DFT results

an extra Mg atom in amorphous Ga2O3, charge +2, mean over cells by r2SCAN meta-GGA (remark: a learned potential made the glass) => Bader charge of Mg (at the start of migration) 1.77 e, net spin moment (at the start of migration) 0.0 μB, distance from Mg to its nearest atom (at the start of migration) 1.98 Å, strain energy of the glass (at the start of migration) 2.66 eV